Simulation summary

crystal, symmetry, case, functional, remark, "equilibrium activation enthalpy of vacancy-assisted diffusion, with its most stable site as the zero of energy [eV]"
Cu, Fm-3m, dissolved Be, optB86b-vdW on r2SCAN geometries, the same calculation in r2SCAN missed its lab check on differences between solutes, 1.68
Re, P63/mmc, dissolved Pd, optB86b-vdW on r2SCAN geometries, the same calculation in r2SCAN missed its lab check on differences between solutes, 5.06
Nb, #229, Rh impurity, PBEsol on r2SCAN geometries, the same calculation in r2SCAN missed its lab check on differences between solutes, 4.25
W, #223, Ca impurity, optB86b-vdW on r2SCAN geometries, the same calculation in r2SCAN missed its lab check on differences between solutes, 5.62
Au, #225, Ni impurity, RPBE on r2SCAN geometries, the same calculation in r2SCAN missed its lab check on differences between solutes, 1.02
Hf, #194, Si impurity, optB86b-vdW on r2SCAN geometries, the same calculation in r2SCAN missed its lab check on differences between solutes, 3.22
Ag, #225, Bi impurity, PBEsol on r2SCAN geometries, the same calculation in r2SCAN missed its lab check on differences between solutes, 1.54